Simulation summary

When the rhombohedral KDyS2(10-11)/tetragonal CuGaS2(110) heterointerface is calculated with r2SCAN+rVV10 with HSE06 band edges (remark: 4f levels left out), the valence band discontinuity ΔEv (positive if higher in KDyS2) is -0.422 eV and the conduction band discontinuity ΔEc (positive if higher in KDyS2) is 0.556 eV.
We ran r2SCAN+rVV10 with HSE06 band edges on Pm-3m CsAu(110) on P63/mmc MoTe2(0001) and found that its valence band discontinuity ΔEv (positive if higher in CsAu) is 0.844 eV and its conduction band discontinuity ΔEc (positive if higher in CsAu) is 0.705 eV.
When the cubic HoN(100)/cubic Cu3NbSe4(100) heterointerface is calculated with r2SCAN+rVV10 with HSE06 band edges (remark: 4f levels left out), the valence band discontinuity ΔEv (positive if higher in HoN) is 0.576 eV and the conduction band discontinuity ΔEc (positive if higher in HoN) is -0.743 eV.
We ran r2SCAN+rVV10 with HSE06 band edges on P4/nmm BaHfN2(001) on Pm-3m KMgF3(100) and found that its valence band discontinuity ΔEv (positive if higher in BaHfN2) is 5.45 eV and its conduction band discontinuity ΔEc (positive if higher in BaHfN2) is -2.20 eV.